r2SCAN meta-GGA predicts that BaPd2Sn3 (space group C2/m) has a calculated energy band gap of 0.00 eV.

r2SCAN meta-GGA predicts that ZrAgSn2 (space group P4/nmm) has a calculated energy band gap of 0.00 eV.

r2SCAN meta-GGA predicts that LuRuGe (space group Pnma) has a calculated energy band gap of 0.00 eV.

HSE06 hybrid DFT gives VFe4Rh (space group F-43m) a calculated energy band gap of 0.00 eV.

r²SCAN+rVV10 predicts that Cs4PaNp3S12 (space group Im-3m) has a calculated energy band gap of 0.00 eV.

r2SCAN meta-GGA gives Nd11Ni4In9 (space group Cmmm) (remark: 4f levels left out) a calculated energy band gap of 0.00 eV.

r2SCAN meta-GGA gives Ba4AuSi22 (space group Ama2) a calculated energy band gap of 0.00 eV.

HSE06 hybrid DFT gives Rb3KS2 (space group P-4m2) a calculated energy band gap of 2.98 eV.

r2SCAN meta-GGA gives Ir2ZnB (space group Cmcm) a calculated energy band gap of 0.00 eV.

HSE06 hybrid DFT gives Sr3CrN3 (space group Cmcm) a calculated energy band gap of 1.52 eV.

r²SCAN+rVV10 predicts that KHgPuS3 (space group Cmcm) has a calculated energy band gap of 0.63 eV.

HSE06 hybrid DFT gives Sr6TeSe3S2 (space group C2/m) a calculated energy band gap of 2.77 eV.